Relaxed structures from a DFT study of these cases:
- the (20-21)[1-210] symmetric tilt grain boundary in hcp Ru; pulled along its normal at 0 K with the lateral lattice held, 44-site bicrystal 2.7 Å across at its narrowest with boundaries 13 Å apart
- a perfect crystal of hcp Ru; pulled normal to (20-21) at 0 K with the lateral lattice held and no shear, in its smallest cell

They can include metastable forms, forms that only their symmetry keeps from distorting, and reference structures, such as a clean host or a free molecule. Many lattices were held, and may come from another functional. Learned potentials proposed many of the starting structures, and made any amorphous part.

A periodic cell (44 Ru atoms), relaxed in r2SCAN with the lattice held, which leaves a tensile stress of 0.3 GPa along z:
44
Lattice="2.7082 0 0 -1.3541 8.8537 0 0 0 25.1083" pbc="T T T"
Ru 1.35 1.653 0.006
Ru 1.351 8.236 0.006
Ru 1.352 4.119 1.182
Ru -0.006 6.364 1.34
Ru 1.354 0.003 2.213
Ru -0.005 2.253 2.38
Ru -0.004 4.722 3.399
Ru 1.349 7.007 3.532
Ru -0.004 0.614 4.495
Ru 1.349 2.867 4.677
Ru 1.351 5.357 5.628
Ru -0.007 7.622 5.823
Ru 1.351 1.228 6.744
Ru -0.008 3.493 6.939
Ru -0.005 5.983 7.89
Ru 1.348 8.237 8.072
Ru -0.006 1.844 9.034
Ru 1.347 4.129 9.168
Ru 1.35 6.598 10.187
Ru -0.009 8.848 10.354
Ru 1.35 2.488 11.227
Ru -0.008 4.733 11.385
Ru -0.005 0.619 12.561
Ru -0.004 7.203 12.56
Ru -0.007 4.736 13.736
Ru 1.351 2.491 13.894
Ru -0.008 8.851 14.768
Ru 1.351 6.602 14.934
Ru 1.349 4.133 15.952
Ru -0.004 1.849 16.087
Ru 1.349 8.242 17.049
Ru -0.004 5.988 17.231
Ru -0.006 3.498 18.182
Ru 1.353 1.233 18.377
Ru -0.006 7.627 19.298
Ru 1.353 5.362 19.493
Ru 1.351 2.872 20.444
Ru -0.003 0.618 20.626
Ru 1.351 7.011 21.588
Ru -0.002 4.726 21.723
Ru -0.004 2.257 22.741
Ru 1.355 0.007 22.908
Ru -0.005 6.367 23.781
Ru 1.354 4.122 23.939

A periodic cell (44 Ru atoms), relaxed in r2SCAN with the lattice held, which leaves a tensile stress of 15.4 GPa along z:
44
Lattice="2.7082 0 0 -1.3541 8.8537 0 0 0 25.8615" pbc="T T T"
Ru 1.351 1.65 0.007
Ru 1.351 8.227 0.007
Ru 1.355 4.107 1.214
Ru -0.004 6.362 1.395
Ru 1.356 0.001 2.279
Ru -0.003 2.255 2.476
Ru -0.003 4.717 3.502
Ru 1.352 7.006 3.639
Ru -0.004 0.605 4.637
Ru 1.35 2.865 4.824
Ru 1.352 5.35 5.789
Ru -0.008 7.618 6.005
Ru 1.352 1.227 6.94
Ru -0.008 3.495 7.156
Ru -0.006 5.981 8.121
Ru 1.348 8.241 8.308
Ru -0.008 1.84 9.306
Ru 1.347 4.13 9.443
Ru 1.347 6.591 10.47
Ru -0.012 8.845 10.666
Ru 1.347 2.485 11.55
Ru -0.012 4.74 11.732
Ru -0.008 0.622 12.938
Ru -0.007 7.199 12.939
Ru -0.012 4.741 14.144
Ru 1.347 2.486 14.326
Ru -0.013 8.848 15.211
Ru 1.346 6.593 15.405
Ru 1.345 4.133 16.433
Ru -0.009 1.844 16.571
Ru 1.347 8.245 17.567
Ru -0.007 5.984 17.755
Ru -0.009 3.499 18.72
Ru 1.351 1.231 18.935
Ru -0.009 7.622 19.871
Ru 1.351 5.354 20.087
Ru 1.349 2.869 21.051
Ru -0.005 0.608 21.24
Ru 1.351 7.009 22.236
Ru -0.004 4.719 22.374
Ru -0.003 2.259 23.402
Ru 1.355 0.004 23.596
Ru -0.004 6.365 24.48
Ru 1.355 4.11 24.664

A periodic cell (44 Ru atoms), relaxed in r2SCAN with the lattice held, which leaves a tensile stress of 26.8 GPa along z:
44
Lattice="2.7082 0 0 -1.3541 8.8537 0 0 0 26.6148" pbc="T T T"
Ru 1.353 1.654 0.003
Ru 1.354 8.224 0.005
Ru 1.36 4.102 1.243
Ru 0.001 6.366 1.454
Ru 1.36 0.012 2.339
Ru 0.002 2.27 2.575
Ru 0.001 4.724 3.611
Ru 1.356 7.019 3.738
Ru -0.001 0.603 4.784
Ru 1.354 2.871 4.963
Ru 1.356 5.351 5.947
Ru -0.005 7.621 6.185
Ru 1.356 1.234 7.13
Ru -0.004 3.505 7.368
Ru -0.002 5.986 8.352
Ru 1.352 8.253 8.534
Ru -0.005 1.839 9.577
Ru 1.351 4.133 9.704
Ru 1.349 6.585 10.744
Ru -0.008 8.845 10.974
Ru 1.35 2.491 11.861
Ru -0.009 4.753 12.075
Ru -0.003 0.636 13.312
Ru -0.002 7.206 13.309
Ru -0.009 4.759 14.552
Ru 1.351 2.494 14.76
Ru -0.008 8.849 15.646
Ru 1.349 6.591 15.883
Ru 1.35 4.136 16.917
Ru -0.005 1.841 17.045
Ru 1.352 8.257 18.092
Ru -0.003 5.989 18.27
Ru -0.005 3.509 19.255
Ru 1.356 1.239 19.493
Ru -0.005 7.625 20.437
Ru 1.355 5.354 20.676
Ru 1.353 2.874 21.66
Ru -0.002 0.606 21.841
Ru 1.357 7.021 22.886
Ru 0 4.726 23.012
Ru 0.002 2.273 24.05
Ru 1.36 0.014 24.283
Ru 0.001 6.368 25.169
Ru 1.36 4.105 25.381

A periodic cell (44 Ru atoms), relaxed in r2SCAN with the lattice held, which leaves a tensile stress of 34.6 GPa along z:
44
Lattice="2.7082 0 0 -1.3541 8.8537 0 0 0 27.368" pbc="T T T"
Ru 1.356 1.654 0.035
Ru 1.354 8.221 0.009
Ru 1.361 4.094 1.284
Ru 0.003 6.363 1.528
Ru 1.361 0.023 2.399
Ru 0.003 2.285 2.687
Ru 0.002 4.737 3.734
Ru 1.359 7.038 3.83
Ru 0 0.598 4.949
Ru 1.356 2.875 5.097
Ru 1.358 5.345 6.108
Ru -0.002 7.617 6.382
Ru 1.358 1.244 7.31
Ru -0.002 3.516 7.583
Ru 0 5.986 8.595
Ru 1.355 8.263 8.741
Ru -0.003 1.82 9.863
Ru 1.354 4.122 9.957
Ru 1.353 6.575 11.001
Ru -0.005 8.836 11.296
Ru 1.353 2.498 12.163
Ru -0.005 4.767 12.408
Ru 0.002 0.639 13.683
Ru 0 7.206 13.666
Ru -0.006 4.779 14.965
Ru 1.352 2.502 15.207
Ru -0.005 8.835 16.061
Ru 1.352 6.578 16.387
Ru 1.353 4.118 17.413
Ru -0.004 1.814 17.499
Ru 1.355 8.268 18.642
Ru -0.001 5.986 18.769
Ru -0.002 3.522 19.788
Ru 1.358 1.248 20.074
Ru -0.003 7.615 20.985
Ru 1.357 5.341 21.271
Ru 1.356 2.876 22.291
Ru 0 0.595 22.417
Ru 0.002 4.746 23.645
Ru 1.359 7.05 23.561
Ru 0.004 2.285 24.67
Ru 1.361 0.029 25
Ru 0.003 6.359 25.853
Ru 1.362 4.082 26.095

A periodic cell (44 Ru atoms), relaxed in r2SCAN with the lattice held, which leaves a tensile stress of 36.4 GPa along z:
44
Lattice="2.7082 0 0 -1.3541 8.8537 0 0 0 28.1213" pbc="T T T"
Ru 1.36 8.187 0.108
Ru 1.36 1.595 0.36
Ru 1.363 4.211 1.215
Ru 0.006 6.384 1.699
Ru 1.362 0.045 2.618
Ru 0.008 2.372 2.626
Ru 0.008 4.688 3.951
Ru 1.363 7.005 4.034
Ru 0.008 0.636 5.018
Ru 1.36 2.876 5.367
Ru 1.362 5.385 6.298
Ru 0.007 7.67 6.461
Ru 1.362 1.195 7.605
Ru 0.007 3.48 7.769
Ru 0.008 5.988 8.701
Ru 1.36 8.229 9.048
Ru 0.006 1.86 10.032
Ru 1.36 4.176 10.118
Ru 1.361 6.494 11.438
Ru 0.006 8.819 11.448
Ru 1.361 2.479 12.368
Ru 0.004 4.653 12.849
Ru 0.007 7.269 13.703
Ru 0.005 0.675 13.959
Ru 0.001 4.851 15.424
Ru 1.356 2.541 15.644
Ru 0.001 8.779 16.277
Ru 1.357 6.6 16.971
Ru 0.001 1.722 17.826
Ru 1.356 4.08 17.879
Ru 1.357 8.273 19.244
Ru 0.002 5.963 19.251
Ru 0.001 3.546 20.339
Ru 1.358 1.264 20.719
Ru 0.002 7.591 21.471
Ru 1.36 5.311 21.853
Ru 0.004 0.582 22.946
Ru 1.36 2.893 22.938
Ru 0.007 4.774 24.315
Ru 1.362 7.132 24.365
Ru 0.006 2.253 25.217
Ru 1.363 0.075 25.911
Ru 0.008 6.316 26.547
Ru 1.362 4.004 26.761

A periodic cell (44 Ru atoms), relaxed in r2SCAN with the lattice held, which leaves a tensile stress of 36.1 GPa along z:
44
Lattice="2.7082 0 0 -1.3541 8.8537 0 0 0 28.8745" pbc="T T T"
Ru 1.362 8.108 0.168
Ru 1.361 1.491 0.505
Ru 1.361 4.24 1.103
Ru 0.006 6.329 1.864
Ru 0.007 2.413 2.631
Ru 1.36 0.041 2.757
Ru 0.007 4.649 4.167
Ru 1.362 6.987 4.195
Ru 0.01 0.649 5.1
Ru 1.36 2.851 5.592
Ru 1.361 5.396 6.473
Ru 0.01 7.699 6.563
Ru 1.359 1.153 7.878
Ru 0.008 3.457 7.969
Ru 0.01 6.002 8.848
Ru 1.36 8.204 9.341
Ru 0.006 1.866 10.245
Ru 1.361 4.204 10.274
Ru 0.007 8.813 11.684
Ru 1.361 6.441 11.812
Ru 1.36 2.526 12.577
Ru 0.005 4.616 13.336
Ru 0.006 7.363 13.94
Ru 0.004 0.749 14.27
Ru 0.001 4.869 15.905
Ru 1.355 2.569 16.168
Ru 0.003 8.759 16.558
Ru 1.358 6.623 17.495
Ru 0.003 1.676 18.261
Ru 1.357 4.067 18.412
Ru 0.004 5.957 19.768
Ru 1.359 8.278 19.81
Ru 0.004 3.561 20.897
Ru 1.358 1.279 21.313
Ru 0.004 7.593 21.993
Ru 1.359 5.311 22.413
Ru 0.004 0.594 23.496
Ru 1.359 2.913 23.539
Ru 0.006 4.804 24.893
Ru 1.361 7.195 25.045
Ru 0.006 2.248 25.814
Ru 1.362 0.11 26.754
Ru 0.008 6.298 27.137
Ru 1.362 4.001 27.408

A periodic cell (44 Ru atoms), relaxed in r2SCAN with the lattice held, which leaves a tensile stress of 36.1 GPa along z:
44
Lattice="2.7082 0 0 -1.3541 8.8537 0 0 0 29.6278" pbc="T T T"
Ru 1.366 7.927 0.154
Ru 1.364 1.309 0.485
Ru 1.364 4.186 0.98
Ru 0.012 6.197 1.944
Ru 0.011 2.345 2.508
Ru 0.01 8.814 2.8
Ru 1.367 6.957 4.305
Ru 0.012 4.585 4.369
Ru 0.014 0.674 5.088
Ru 1.363 2.801 5.827
Ru 1.364 5.422 6.629
Ru 0.014 7.742 6.608
Ru 1.361 1.128 8.21
Ru 0.011 3.447 8.19
Ru 0.013 6.067 8.994
Ru 1.36 8.196 9.727
Ru 0.007 1.912 10.513
Ru 1.363 4.285 10.453
Ru 1.363 0.05 12.014
Ru 1.36 6.522 12.298
Ru 1.36 2.667 12.875
Ru 0.007 4.679 13.837
Ru 0.006 7.556 14.324
Ru 0.004 0.938 14.664
Ru 0.004 4.842 16.399
Ru 1.356 2.561 16.769
Ru 0.003 8.741 16.957
Ru 1.357 6.596 18.028
Ru 0.004 1.662 18.849
Ru 1.358 4.023 19.026
Ru 0.004 5.952 20.318
Ru 1.359 8.268 20.389
Ru 0.004 3.548 21.46
Ru 1.358 1.267 21.881
Ru 0.005 7.575 22.569
Ru 1.359 5.296 22.99
Ru 0.004 0.574 24.06
Ru 1.36 2.891 24.131
Ru 0.006 4.816 25.429
Ru 1.36 7.179 25.603
Ru 0.007 2.242 26.42
Ru 1.363 0.1 27.489
Ru 0.008 6.281 27.682
Ru 1.361 3.998 28.044

A periodic cell (44 Ru atoms), relaxed in r2SCAN with the lattice held, which leaves a tensile stress of 36.1 GPa along z:
44
Lattice="2.7082 0 0 -1.3541 8.8537 0 0 0 28.4979" pbc="T T T"
Ru 1.362 8.159 0.151
Ru 1.361 1.555 0.439
Ru 1.362 4.239 1.161
Ru 0.006 6.37 1.787
Ru 0.007 2.408 2.629
Ru 1.36 0.055 2.689
Ru 0.007 4.677 4.058
Ru 1.36 7.004 4.115
Ru 0.007 0.65 5.06
Ru 1.358 2.872 5.477
Ru 1.359 5.397 6.38
Ru 0.007 7.691 6.509
Ru 1.357 1.177 7.736
Ru 0.005 3.472 7.865
Ru 0.005 5.997 8.766
Ru 1.357 8.218 9.186
Ru 0.003 1.863 10.131
Ru 1.357 4.191 10.183
Ru 1.358 6.453 11.623
Ru 0.004 8.809 11.555
Ru 1.36 2.498 12.456
Ru 0.005 4.622 13.106
Ru 0.005 7.317 13.801
Ru 0.004 0.709 14.103
Ru 0.006 4.86 15.676
Ru 1.359 2.553 15.907
Ru 0.005 8.755 16.398
Ru 1.361 6.609 17.248
Ru 0.006 1.682 18.029
Ru 1.361 4.066 18.148
Ru 0.007 5.947 19.521
Ru 1.362 8.265 19.544
Ru 0.006 3.544 20.631
Ru 1.362 1.262 21.042
Ru 0.007 7.58 21.738
Ru 1.363 5.298 22.144
Ru 0.008 0.577 23.237
Ru 1.362 2.896 23.257
Ru 0.008 4.777 24.635
Ru 1.362 7.159 24.742
Ru 0.006 2.238 25.528
Ru 1.363 0.09 26.352
Ru 0.008 6.3 26.872
Ru 1.362 3.989 27.091

A periodic cell (44 Ru atoms), relaxed in r2SCAN with the lattice held, which leaves a tensile stress of 36.2 GPa along z:
44
Lattice="2.7082 0 0 -1.3541 8.8537 0 0 0 28.3096" pbc="T T T"
Ru 1.364 8.169 0.126
Ru 1.363 1.568 0.404
Ru 1.365 4.226 1.179
Ru 0.008 6.374 1.747
Ru 0.01 2.391 2.623
Ru 1.363 0.049 2.656
Ru 0.009 4.679 4.007
Ru 1.363 7.002 4.076
Ru 0.009 0.641 5.037
Ru 1.361 2.871 5.423
Ru 1.362 5.388 6.339
Ru 0.008 7.679 6.485
Ru 1.36 1.184 7.672
Ru 0.007 3.474 7.817
Ru 0.008 5.991 8.734
Ru 1.359 8.221 9.117
Ru 0.005 1.86 10.08
Ru 1.36 4.182 10.15
Ru 1.359 6.473 11.528
Ru 0.005 8.813 11.5
Ru 1.359 2.487 12.409
Ru 0.003 4.638 12.969
Ru 0.005 7.292 13.751
Ru 0.003 0.691 14.028
Ru 0 4.861 15.54
Ru 1.354 2.552 15.765
Ru 0 8.772 16.331
Ru 1.356 6.609 17.099
Ru 0.001 1.707 17.916
Ru 1.357 4.078 18.001
Ru 0.003 5.96 19.373
Ru 1.358 8.274 19.381
Ru 0.003 3.55 20.472
Ru 1.36 1.268 20.866
Ru 0.004 7.59 21.591
Ru 1.362 5.309 21.985
Ru 0.006 0.584 23.075
Ru 1.363 2.899 23.084
Ru 0.01 4.78 24.458
Ru 1.366 7.152 24.544
Ru 0.009 2.248 25.358
Ru 1.367 0.087 26.132
Ru 0.012 6.306 26.694
Ru 1.365 3.997 26.917

A periodic cell (44 Ru atoms), relaxed in PBEsol with the lattice held, which leaves a tensile stress of 0.4 GPa along z:
44
Lattice="2.6925 0 0 -1.3462 8.8025 0 0 0 24.9629" pbc="T T T"
Ru 1.347 1.65 -0.001
Ru 1.348 8.19 -0.002
Ru 1.348 4.097 1.172
Ru -0.001 6.33 1.323
Ru 1.35 0.005 2.193
Ru -0.001 2.241 2.36
Ru 0.001 4.696 3.37
Ru 1.346 6.967 3.506
Ru 0.001 0.611 4.46
Ru 1.346 2.851 4.642
Ru 1.348 5.326 5.588
Ru -0.002 7.578 5.781
Ru 1.348 1.22 6.698
Ru -0.003 3.472 6.89
Ru -0.001 5.947 7.836
Ru 1.345 8.187 8.018
Ru -0.001 1.831 8.972
Ru 1.344 4.101 9.109
Ru 1.346 6.557 10.117
Ru -0.004 8.793 10.285
Ru 1.347 2.468 11.156
Ru -0.004 4.702 11.306
Ru 0.001 0.607 12.48
Ru 0.001 7.147 12.481
Ru 0 4.7 13.654
Ru 1.35 2.467 13.804
Ru -0.002 8.792 14.674
Ru 1.349 6.556 14.842
Ru 1.348 4.101 15.851
Ru 0.002 1.83 15.987
Ru 1.348 8.186 16.941
Ru 0.002 5.946 17.124
Ru 0 3.471 18.069
Ru 1.351 1.219 18.262
Ru 0 7.577 19.179
Ru 1.351 5.325 19.371
Ru 1.349 2.85 20.317
Ru 0.003 0.61 20.499
Ru 1.349 6.966 21.454
Ru 0.004 4.696 21.59
Ru 0.002 2.24 22.599
Ru 1.352 0.004 22.767
Ru 0.001 6.329 23.637
Ru 1.352 4.095 23.787

A periodic cell (44 Ru atoms), relaxed in PBEsol with the lattice held, which leaves a tensile stress of 16.1 GPa along z:
44
Lattice="2.6925 0 0 -1.3462 8.8025 0 0 0 25.7118" pbc="T T T"
Ru 1.339 1.656 0
Ru 1.34 8.188 -0.002
Ru 1.343 4.092 1.203
Ru -0.007 6.335 1.376
Ru 1.344 0.008 2.259
Ru -0.006 2.249 2.452
Ru -0.006 4.696 3.47
Ru 1.34 6.971 3.612
Ru -0.007 0.608 4.599
Ru 1.339 2.855 4.789
Ru 1.341 5.324 5.748
Ru -0.01 7.579 5.959
Ru 1.342 1.223 6.893
Ru -0.01 3.477 7.104
Ru -0.008 5.947 8.063
Ru 1.338 8.194 8.254
Ru -0.009 1.831 9.24
Ru 1.337 4.105 9.383
Ru 1.337 6.553 10.399
Ru -0.013 8.794 10.594
Ru 1.338 2.466 11.477
Ru -0.012 4.71 11.649
Ru -0.009 0.613 12.854
Ru -0.009 7.146 12.853
Ru -0.012 4.71 14.059
Ru 1.338 2.466 14.232
Ru -0.013 8.793 15.114
Ru 1.337 6.553 15.31
Ru 1.337 4.105 16.325
Ru -0.01 1.83 16.468
Ru 1.338 8.193 17.455
Ru -0.008 5.946 17.644
Ru -0.01 3.477 18.604
Ru 1.341 1.223 18.816
Ru -0.01 7.578 19.748
Ru 1.341 5.323 19.96
Ru 1.339 2.854 20.92
Ru -0.007 0.607 21.109
Ru 1.34 6.971 22.096
Ru -0.006 4.697 22.238
Ru -0.006 2.248 23.253
Ru 1.344 0.008 23.45
Ru -0.007 6.335 24.333
Ru 1.343 4.09 24.504

A periodic cell (44 Ru atoms), relaxed in PBEsol with the lattice held, which leaves a tensile stress of 28.0 GPa along z:
44
Lattice="2.6925 0 0 -1.3462 8.8025 0 0 0 26.4606" pbc="T T T"
Ru 1.34 1.649 0.001
Ru 1.34 8.175 -0.001
Ru 1.344 4.075 1.237
Ru -0.006 6.327 1.436
Ru 1.344 0.005 2.323
Ru -0.006 2.251 2.555
Ru -0.007 4.692 3.58
Ru 1.341 6.972 3.715
Ru -0.008 0.596 4.747
Ru 1.338 2.851 4.932
Ru 1.34 5.315 5.909
Ru -0.012 7.573 6.143
Ru 1.34 1.222 7.086
Ru -0.013 3.479 7.319
Ru -0.01 5.943 8.297
Ru 1.336 8.198 8.48
Ru -0.013 1.821 9.515
Ru 1.335 4.101 9.65
Ru 1.334 6.545 10.67
Ru -0.016 8.789 10.908
Ru 1.334 2.467 11.794
Ru -0.016 4.722 11.99
Ru -0.011 0.619 13.23
Ru -0.011 7.144 13.234
Ru -0.015 4.717 14.467
Ru 1.335 2.466 14.666
Ru -0.015 8.788 15.553
Ru 1.335 6.543 15.784
Ru 1.335 4.101 16.81
Ru -0.012 1.821 16.945
Ru 1.336 8.197 17.977
Ru -0.01 5.943 18.163
Ru -0.012 3.478 19.139
Ru 1.34 1.221 19.373
Ru -0.011 7.572 20.316
Ru 1.341 5.314 20.549
Ru 1.338 2.85 21.527
Ru -0.008 0.595 21.711
Ru 1.342 6.972 22.745
Ru -0.006 4.692 22.88
Ru -0.005 2.249 23.901
Ru 1.345 0.005 24.137
Ru -0.006 6.327 25.024
Ru 1.345 4.073 25.22

A periodic cell (44 Ru atoms), relaxed in PBEsol with the lattice held, which leaves a tensile stress of 36.3 GPa along z:
44
Lattice="2.6925 0 0 -1.3462 8.8025 0 0 0 27.2095" pbc="T T T"
Ru 1.338 1.642 0.008
Ru 1.343 4.057 1.273
Ru -0.007 6.318 1.502
Ru 1.344 0.01 2.374
Ru -0.006 2.258 2.665
Ru -0.007 4.698 3.694
Ru 1.341 6.985 3.802
Ru -0.009 0.585 4.905
Ru 1.338 2.849 5.061
Ru 1.34 5.303 6.065
Ru -0.012 7.565 6.332
Ru 1.339 1.225 7.263
Ru -0.013 3.486 7.529
Ru -0.011 5.94 8.534
Ru 1.336 8.205 8.686
Ru -0.014 1.802 9.794
Ru 1.335 4.09 9.902
Ru 1.333 6.533 10.922
Ru -0.016 8.779 11.224
Ru 1.334 2.472 12.094
Ru -0.017 4.735 12.318
Ru -0.011 0.623 13.598
Ru -0.012 7.145 13.596
Ru -0.018 4.735 14.877
Ru 1.334 2.471 15.104
Ru -0.016 8.776 15.97
Ru 1.332 6.53 16.276
Ru 1.334 4.086 17.296
Ru -0.014 1.799 17.401
Ru 1.336 8.203 18.513
Ru -0.012 5.937 18.662
Ru -0.013 3.484 19.668
Ru 1.339 1.223 19.939
Ru -0.012 7.56 20.864
Ru 1.339 5.299 21.134
Ru 1.338 2.847 22.142
Ru -0.01 0.581 22.288
Ru 1.341 6.987 23.403
Ru -0.008 4.699 23.508
Ru -0.007 2.253 24.522
Ru 1.343 0.009 24.835
Ru -0.007 6.314 25.7
Ru 1.343 4.049 25.923
Ru 1.337 8.164 27.206

A periodic cell (44 Ru atoms), relaxed in PBEsol with the lattice held, which leaves a tensile stress of 39.5 GPa along z:
44
Lattice="2.6925 0 0 -1.3462 8.8025 0 0 0 27.9584" pbc="T T T"
Ru 1.346 3.979 1.318
Ru 0 6.278 1.539
Ru 1.346 0.062 2.214
Ru -0.003 2.245 2.864
Ru 1.346 7.076 3.742
Ru -0.003 4.742 3.774
Ru -0.006 0.574 5.129
Ru 1.343 2.868 5.149
Ru 1.342 5.276 6.223
Ru -0.007 7.545 6.597
Ru 1.341 1.25 7.37
Ru -0.009 3.518 7.742
Ru -0.008 5.925 8.817
Ru 1.341 8.22 8.838
Ru -0.012 1.717 10.225
Ru 1.338 4.052 10.196
Ru 1.337 6.549 11.101
Ru -0.012 8.73 11.751
Ru 1.335 2.511 12.428
Ru -0.012 4.812 12.642
Ru -0.007 0.644 14.073
Ru -0.007 7.18 14.299
Ru -0.011 4.659 15.279
Ru 1.339 2.451 15.632
Ru -0.01 8.772 16.557
Ru 1.337 6.488 16.655
Ru 1.339 4.123 17.853
Ru -0.009 1.832 17.972
Ru 1.339 8.178 18.989
Ru -0.006 5.933 19.272
Ru -0.008 3.456 20.236
Ru 1.342 1.191 20.431
Ru -0.007 7.588 21.494
Ru 1.342 5.323 21.687
Ru 1.34 2.847 22.652
Ru -0.005 0.602 22.934
Ru 1.344 6.948 23.952
Ru -0.004 4.657 24.073
Ru -0.003 2.289 25.263
Ru 1.345 0.006 25.367
Ru -0.005 6.33 26.295
Ru 1.345 4.12 26.638
Ru 1.342 1.603 27.622
Ru 1.341 8.141 27.85

A periodic cell (44 Ru atoms), relaxed in PBEsol with the lattice held, which leaves a tensile stress of 38.9 GPa along z:
44
Lattice="2.6925 0 0 -1.3462 8.8025 0 0 0 28.7073" pbc="T T T"
Ru 1.342 3.92 1.435
Ru -0.003 6.235 1.621
Ru 1.343 0.077 2.076
Ru -0.006 2.184 3.016
Ru 1.342 7.118 3.725
Ru -0.006 4.732 3.86
Ru -0.007 0.562 5.312
Ru 1.34 2.876 5.277
Ru 1.34 5.257 6.407
Ru -0.008 7.529 6.847
Ru 1.34 1.254 7.483
Ru -0.008 3.528 7.921
Ru 1.339 8.22 9.018
Ru -0.008 5.906 9.055
Ru 1.337 4.05 10.473
Ru -0.01 1.663 10.61
Ru 1.337 6.598 11.314
Ru -0.01 8.705 12.258
Ru 1.335 2.546 12.712
Ru -0.011 4.861 12.895
Ru -0.009 0.707 14.547
Ru -0.007 7.26 14.837
Ru -0.007 4.591 15.516
Ru 1.34 2.48 16.2
Ru 1.339 6.4 17.017
Ru -0.006 8.747 17.081
Ru -0.006 1.836 18.518
Ru 1.341 4.149 18.462
Ru 1.339 8.151 19.448
Ru -0.004 5.943 19.883
Ru -0.004 3.433 20.782
Ru 1.34 1.148 20.904
Ru -0.003 7.628 22.139
Ru 1.341 5.343 22.261
Ru 1.34 2.832 23.16
Ru -0.003 0.625 23.594
Ru 1.343 6.939 24.524
Ru -0.003 4.627 24.582
Ru 1.342 0.03 25.961
Ru -0.004 2.374 26.023
Ru -0.004 6.297 26.843
Ru 1.344 4.185 27.519
Ru 1.342 1.517 28.203
Ru 1.343 8.071 28.494

A periodic cell (44 Ru atoms), relaxed in PBEsol with the lattice held, which leaves a tensile stress of 39.2 GPa along z:
44
Lattice="2.6925 0 0 -1.3462 8.8025 0 0 0 28.3329" pbc="T T T"
Ru 1.344 3.952 1.384
Ru -0.002 6.263 1.578
Ru 1.344 0.076 2.147
Ru -0.005 2.218 2.945
Ru 1.344 7.101 3.73
Ru -0.004 4.741 3.81
Ru -0.006 0.573 5.222
Ru 1.341 2.877 5.212
Ru 1.341 5.269 6.314
Ru -0.008 7.539 6.72
Ru 1.34 1.255 7.421
Ru -0.009 3.526 7.828
Ru -0.009 5.916 8.932
Ru 1.338 8.222 8.919
Ru 1.336 4.053 10.335
Ru -0.012 1.688 10.424
Ru 1.337 6.58 11.198
Ru -0.012 8.716 12.024
Ru 1.334 2.537 12.568
Ru -0.012 4.847 12.767
Ru -0.009 0.68 14.32
Ru -0.008 7.229 14.587
Ru -0.009 4.614 15.388
Ru 1.339 2.463 15.937
Ru 1.338 6.434 16.829
Ru -0.008 8.756 16.836
Ru 1.34 4.144 18.178
Ru -0.007 1.841 18.26
Ru 1.339 8.169 19.225
Ru -0.004 5.944 19.598
Ru -0.005 3.449 20.52
Ru 1.341 1.172 20.676
Ru -0.004 7.619 21.837
Ru 1.342 5.344 21.988
Ru 1.341 2.851 22.917
Ru -0.002 0.625 23.281
Ru 1.344 6.953 24.248
Ru -0.003 4.651 24.337
Ru 1.344 0.036 25.673
Ru -0.003 2.352 25.665
Ru -0.004 6.333 26.576
Ru 1.345 4.173 27.094
Ru 1.342 1.574 27.923
Ru 1.343 8.12 28.18

A periodic cell (44 Ru atoms), relaxed in PBEsol with the lattice held, which leaves a tensile stress of 39.5 GPa along z:
44
Lattice="2.6925 0 0 -1.3462 8.8025 0 0 0 28.1456" pbc="T T T"
Ru 1.347 3.955 1.35
Ru 0.002 6.263 1.553
Ru 1.349 0.064 2.166
Ru -0.001 2.222 2.906
Ru 1.349 7.085 3.726
Ru -0.001 4.734 3.786
Ru -0.004 0.566 5.18
Ru 1.345 2.866 5.18
Ru 1.344 5.264 6.27
Ru -0.005 7.533 6.664
Ru 1.343 1.245 7.396
Ru -0.007 3.516 7.787
Ru -0.007 5.913 8.879
Ru 1.341 8.212 8.881
Ru -0.009 1.694 10.329
Ru 1.339 4.044 10.27
Ru 1.339 6.554 11.154
Ru -0.009 8.715 11.887
Ru 1.337 2.516 12.503
Ru -0.01 4.822 12.71
Ru -0.003 0.653 14.196
Ru -0.003 7.195 14.44
Ru -0.006 4.642 15.356
Ru 1.344 2.453 15.776
Ru -0.004 8.765 16.691
Ru 1.343 6.468 16.752
Ru 1.344 4.131 18.001
Ru -0.004 1.836 18.109
Ru 1.344 8.174 19.107
Ru 0 5.936 19.421
Ru -0.002 3.454 20.372
Ru 1.346 1.184 20.55
Ru -0.002 7.601 21.65
Ru 1.346 5.332 21.831
Ru 1.345 2.848 22.777
Ru 0.001 0.611 23.095
Ru 1.349 6.949 24.091
Ru 0.001 4.654 24.196
Ru 1.348 0.021 25.509
Ru 0.001 2.321 25.456
Ru 0 6.331 26.422
Ru 1.35 4.145 26.857
Ru 1.346 1.587 27.763
Ru 1.346 8.128 28.005

A periodic cell (44 Ru atoms), relaxed in RPBE with the lattice held, which leaves a tensile stress of 0.2 GPa along z:
44
Lattice="2.7352 0 0 -1.3676 8.9421 0 0 0 25.359" pbc="T T T"
Ru 1.365 1.665 0.005
Ru 1.366 8.313 0.004
Ru 1.367 4.153 1.195
Ru -0.004 6.423 1.351
Ru 0.001 8.94 2.234
Ru -0.004 2.27 2.404
Ru -0.002 4.764 3.43
Ru 1.365 7.072 3.566
Ru -0.002 0.615 4.537
Ru 1.365 2.891 4.722
Ru 1.366 5.406 5.682
Ru -0.006 7.693 5.878
Ru 1.367 1.236 6.809
Ru -0.006 3.524 7.006
Ru -0.004 6.039 7.966
Ru 1.363 8.315 8.15
Ru -0.004 1.858 9.122
Ru 1.362 4.166 9.258
Ru 1.365 6.66 10.283
Ru -0.007 8.932 10.454
Ru 1.365 2.507 11.336
Ru -0.007 4.777 11.493
Ru -0.004 0.618 12.683
Ru -0.002 7.266 12.683
Ru -0.006 4.776 13.874
Ru 1.366 2.507 14.031
Ru -0.007 8.932 14.913
Ru 1.365 6.66 15.083
Ru 1.364 4.166 16.109
Ru -0.003 1.858 16.245
Ru 1.364 8.315 17.217
Ru -0.003 6.039 17.401
Ru -0.004 3.524 18.361
Ru 1.368 1.237 18.558
Ru -0.005 7.694 19.488
Ru 1.367 5.407 19.685
Ru 1.366 2.892 20.646
Ru -0.001 0.615 20.829
Ru 1.365 7.073 21.802
Ru -0.001 4.765 21.937
Ru -0.002 2.271 22.963
Ru 0.002 8.941 23.134
Ru -0.003 6.424 24.016
Ru 1.369 4.154 24.173
